1. ordered Sn0.5Ge0.5 (space group P63/mmc, hexagonal): SevenNet-l3i5 (machine-learned potential) mean atomic volume 25.1 Å³ per atom
2. WSSe (space group P-6m2, hexagonal): rev-vdW-DF2 mean atomic volume 19.4 Å³ per atom